Compound; System; Functional; Remark; Increase in s-electron count within the atomic sphere relative to the same atom without the defect
amorphous Ga-Zn oxide (Ga:Zn = 1:2); "Ga atom (with a share of the trapped electrons; neighbours O at 1.94, 1.94 and 2.02 Å; nearest metal Zn at 2.43 Å; 1.6 Å from the defect) at an O vacancy holding one H (charge -1; as H on metal; the missing O was bonded to 1 Ga and 2 Zn; nearest metals Zn at 1.5 Å, Ga at 1.6 Å, Zn at 1.9 Å, Ga at 3.2 Å and Zn at 3.2 Å)"; DFT (r2SCAN); "a learned potential made the glass; metals trap two of the electrons, and in HSE06 such forms are almost never as stable as charge +1"; 0.16
amorphous oxide of In and Zn in the atomic ratio 1:5; "In atom (with a share of the trapped electrons; neighbours O at 2.03, 2.26, 2.27 and 2.37 Å; nearest metal Zn at 2.72 Å; 5.41 Å from the defect) at interstitial H (charge -1; as a hydroxyl; nearest metals Zn at 2.4 Å, Zn at 2.4 Å, Zn at 2.6 Å, Zn at 2.8 Å and In at 2.9 Å)"; DFT (r2SCAN); "a learned potential made the glass; it may ionize in a larger cell; metals trap two of the electrons, and in HSE06 such forms are almost never as stable as charge +1"; 0.10
amorphous oxide of In and Ga in the atomic ratio 1:5; "Ga atom (with a share of the trapped electrons; neighbours O at 1.84, 1.88 and 1.91 Å; nearest metal In at 2.62 Å; 2.62 Å from the defect) at an O vacancy holding one H (charge -1; as H on metal; the missing O was bonded to 3 Ga; nearest metals Ga at 1.8 Å, Ga at 1.8 Å, Ga at 2.6 Å, Ga at 3.4 Å and Ga at 3.5 Å)"; DFT (r2SCAN); "a learned potential made the glass; metals trap two of the electrons, and in HSE06 such forms are almost never as stable as charge +1; includes a lasting rearrangement of the glass"; 0.14
amorphous oxide with a metal composition of In:Ga:Zn = 4:1:1; "In atom (with a share of the trapped electrons; neighbours O at 2.06, 2.20, 2.25 and 2.38 Å; nearest metal In at 2.92 Å; 1.62 Å from the defect) at an O vacancy with one H 4.1 Å away (charge -1; as H on metal; the missing O was bonded to 3 In and 1 Ga; the metals nearest to the vacant site are In at 1.6 Å, In at 1.7 Å, In at 2.5 Å, In at 3.3 Å and In at 3.4 Å)"; DFT (r2SCAN); "a learned potential made the glass; it may ionize in a larger cell; metals trap two of the electrons, and in HSE06 such forms are almost never as stable as charge +1"; 0.07